r2SCAN+rVV10 run on β-Si3N4(0001) surface with 6.0 NH2/nm² and 6.0 NH/nm², reaction N-Ta(NtBu)(NEt2)2* + NH3 + NH3 → N-Ta(NtBu)(NH2)(NEt2)* + HNEt2 + NH3 (co-reactant's ligand exchange; following N-H* + Ta(NtBu)(NEt2)3 → N-Ta(NtBu)(NEt2)2* + HNEt2; the grafted Ta is bonded to one NH of the surface), 1.50 nm² cell (remark: charges from the smooth valence density) finished: Bader charge of the reacting Ta atom at the transition state = 2.51 e